| Formula | Method | Remark | Distance to the nearest Ir atom (at the easiest hop's saddle) [Å] | Height above the clean surface's outermost atom (at the easiest hop's saddle) [Å] | Bader charge (at the easiest hop's saddle) [e] | Magnitude of its Hirshfeld spin moment (at the easiest hop's saddle) [μB] |
|---|---|---|---|---|---|---|
| lone Os ad-atom on Ir(111) | r2SCAN+rVV10 | functionals disagree on its spin | 2.37 | 1.88 | 0.20 | 2.31 |